DFT results

## H adatom on Ru(0001) already carrying 9.8 F atoms/nm², 1.02 nm² cell
RPBE//rev-vdW-DF2 results
remark: the same calculation in rev-vdW-DF2 missed its lab check on clean surfaces
H₂(g)-referenced formation energy: -0.24 eV
shift in adsorption energy vs. the clean surface (positive if weaker): 0.23 eV

## one hydrogen atom at an oxygen vacancy site in amorphous InGaZnO₄ with a low density of 5.53 g/cm³, mean over 3 sites with 2 In + 1 Ga around the site, Fermi level at the conduction band minimum, against ½O2 and ½H2
DFT-HSE06 results
remark: a learned potential made the glass; not checked against measurements; some of its traps are shallow in r2SCAN, and may ionise in a larger cell
defect formation energy, q = -1: 3.74 eV

## CCHCHCCHCC* on Mo(110)
RPBE//rev-vdW-DF2 results
remark: the same calculation in rev-vdW-DF2 missed its lab check
formation energy relative to CH₄(g) and H₂(g): 8.03 eV

## CCCCC adsorbed on Rh(111)
RPBE//rev-vdW-DF2 results
remark: the same calculation in rev-vdW-DF2 missed its lab check
formation energy relative to CH₄(g) and H₂(g): 10.15 eV